DFT results

Crystal  System  Method  Remark  Initial-state ΔBE(Ga 1s) vs. the Ga mean in the defect-free film [eV]  Initial-state ΔBE(Ga 1s) vs. the same atom without the defect [eV]
amorphous InGaO_x (In/Ga = 1/5)  Ga atom (bonded to 5 O; to 4 O without the defect; 3.36 Å from the defect) at an O vacancy holding one H (charge +1; as H on metal; the missing O was bonded to 3 Ga; nearest metals Ga at 1.8 Å, Ga at 2.0 Å, Ga at 2.1 Å, Ga at 3.1 Å and Ga at 3.6 Å)  r²SCAN  not checked against measurements; a learned potential made the glass; without the cell's charged background, about 0.2 eV higher per unit of positive charge; with the core hole its sign may differ  0.10  -0.05